With PBEsol on HSE06 geometries, we obtain for a Zr vacancy in m-zirconium dioxide (charge -1, spin 1/2, about C1 symmetry, nucleus: Zr with 7 O at 1.92 to 2.75 Å, 2.75 Å from the atom with the most spin) (remark: the state is in doubt; the isotropic part is numerically unsure by about 3 MHz; the isotropic part lacks core polarization) an isotropic ⁹¹Zr hyperfine coupling a of 2.72 MHz.
Calculations on a F-on-O substitution neighboring H in an interstitial position in monoclinic HZO in No. 7 (polar orthorhombic phase, Hf and Zr in alternate (001) planes, charge -1, spin 1/2, on the O site with 1 Hf and 2 Zr at a mean 2.11 Å, about C1 symmetry, nucleus: Zr with 1 H at 2.04 Å, 6 O at 2.06 to 2.55 Å and 1 F at 2.50 Å, 3.51 Å from the atom with the most spin) with DD-PBE0 on HSE06 geometries (remark: hardly checked against measurements for such a metal; this charge is never the stable one; much of the isotropic part may be the PAW potential's error; the isotropic part is numerically unsure by about 3 MHz; the orbital term is left out, and may be large; the isotropic part lacks core polarization) yield an isotropic ⁹¹Zr hyperfine coupling a of 18.9 MHz.